GGA-PBE gives a free-standing 2D crystal of HfS₂ (hafnium disulphide) (+1% uniaxial strain along a shortest lattice vector) an EA of 5.07 eV.
HSE predicts that a free-standing 2D crystal of GeS (germanium monosulfide) has an EA of 2.93 eV.
GGA-PBEsol gives a free-standing 2D crystal of HfZrO₄ (HZO) (-1% uniaxial strain in its plane, at right angles to a shortest lattice vector) an EA of 3.38 eV.
r2SCAN+rVV10 predicts that a free-standing 2D crystal of CuBr₂ (cupric bromide) (remark: doubtful: it relaxed to a cell whose proportions differ from the given one's by over 8%) has an EA of 5.98 eV.
GGA-PBE gives a sheet of GaSbS3 an EA of 4.69 eV.
GGA-PBE gives a sheet of InGaSSe (+4.8% uniaxial strain in its plane, at right angles to a shortest lattice vector, other dimensions held) (remark: doubtful) an EA of 5.00 eV.
LDA predicts that a free-standing 2D crystal of magnesium tin sulfide (MgSnS₂) (remark: doubtful) has an EA of 4.71 eV.
GGA-PBEsol predicts that a free-standing 2D crystal of Ga₆TeSe₃S₂ (remark: doubtful) has an EA of 3.93 eV.
GGA-PBE predicts that a free-standing 2D crystal of PtTiS₃Se (remark: doubtful) has an EA of 5.25 eV.
LDA gives a free-standing 2D crystal of SnO (stannous oxide) an EA of 2.75 eV.
HSE06@PBE gives a free-standing 2D crystal of AlS (aluminum monosulfide) an EA of 3.70 eV.
LDA predicts that a free-standing 2D crystal of SnSSe has an EA of 5.44 eV.
GGA-PBE predicts that a sheet of Zr2SSe3 has an EA of 5.54 eV.
GGA-PBEsol gives a free-standing 2D crystal of tungsten molybdenum sulfide (WMo₂S₆) (+2.4% biaxial strain in its plane) an EA of 4.47 eV.
GGA-PBEsol gives a free-standing 2D crystal of InSbSTe₂ (on the lattice of BiSbSTe2) (remark: doubtful) an EA of 4.45 eV.
PBE0@PBE gives a sheet of Ge2CO2 (-3% biaxial strain in its plane) an EA of 4.82 eV.
GGA-PBE gives a free-standing 2D crystal of Pb₂SSe (remark: doubtful) an EA of 2.99 eV.
GGA-PBEsol gives a free-standing 2D crystal of Mo₂S₃Se (+1% biaxial strain in its plane) (remark: doubtful) an EA of 3.99 eV.
r²SCAN gives a free-standing 2D crystal of BiSbSe₃ (+2.4% biaxial strain in its plane) (remark: doubtful) an EA of 5.38 eV.
GGA-PBEsol gives a free-standing 2D crystal of Sb₂Se₃ (antimony(III) selenide) (on the lattice of Sb2S3) an EA of 4.08 eV.
PBE0@PBE gives a sheet of AgBP2S6 (+1.5% biaxial strain in its plane) an EA of 3.90 eV.
PW91 gives a free-standing 2D crystal of GaBi₂SbTe₆ (on the lattice of Bi2InSbTe6) (remark: doubtful) an EA of 4.61 eV.
GGA-PBE predicts that a free-standing 2D crystal of Ga₄Se₃Te₃ (on the lattice of Sb4Se3Te3) (remark: doubtful: a control may not isolate what it is meant to, or may not be quite as described) has an EA of 5.02 eV.
r²SCAN predicts that a free-standing 2D crystal of hafnium zirconium selenide (Hf₄ZrSe₁₀) has an EA of 4.99 eV.
GGA-PBEsol gives a sheet of BiScSTe2 (+1% biaxial strain in its plane) (remark: doubtful) an EA of 5.05 eV.
BLYP+D3 predicts that a sheet of In6TeSe3S2 (remark: doubtful) has an EA of 4.52 eV.
r²SCAN predicts that a free-standing 2D crystal of hafnium zirconium selenide (HfZrSe₄) has an EA of 5.10 eV.
GGA-PBE predicts that a free-standing 2D crystal of In₂TeSe (-1% biaxial strain in its plane) (remark: doubtful) has an EA of 4.22 eV.
LAK gives a free-standing 2D crystal of SiP (silicon phosphide) an EA of 3.79 eV.
LDA predicts that a free-standing 2D crystal of CdSeMoO₆ (-3% biaxial strain in its plane) has an EA of 5.43 eV.
rSCAN predicts that a sheet of NiSnO2Cl2 (+1.5% uniaxial strain along a shortest lattice vector) (remark: doubtful) has an EA of 4.30 eV.
GGA-PBEsol gives a free-standing 2D crystal of Sn₃GeS₈ (+2% uniaxial strain along a shortest lattice vector) an EA of 5.60 eV.